{"formula": "ThAu2Cd", "sg": "Fm-3m", "xc": "r2SCAN", "volume per atom [Å3/atom]": 22.5}
{"formula": "Ta2AlC MAX phase", "sg": "P63/mmc", "xc": "r2SCAN", "E_form [eV atom⁻¹]": -0.59}
{"formula": "RbNi2In9", "sg": "P6/mmm", "case": "(10-11) surface, no spin", "xc": "r2SCAN", "surface energy γ [J/m²]": 0.57}
{"formula": "CuPt-ordered Ga2AsP", "sg": "R3m", "xc": "r2SCAN", "net magnetic moment μ [μ_B/atom]": 0.00}
{"formula": "defect chalcopyrite ZnGa2Se4", "sg": "I-4", "xc": "derived from r²SCAN and from the RPA on formation and cohesion (on r²SCAN's orbitals)", "shift in formation energy E_f on going from DFT to RPA [eV atom⁻¹]": -0.03}
{"formula": "Zn2Si2AsP3", "sg": "C2", "xc": "r2SCAN", "ρ_calc [g cm⁻³]": 3.77, "formation energy with respect to competing phases [meV atom⁻¹]": 4, "energy of cohesion [eV atom⁻¹]": 3.53}
{"formula": "GaVO4", "sg": "P2/c", "xc": "r2SCAN", "E_form [eV atom⁻¹]": -2.29}
{"formula": "KYMnWO6", "sg": "P2_1", "xc": "r²SCAN+U, at 0 K, by one route", "spontaneous polarization [μC/cm²]": 26.7}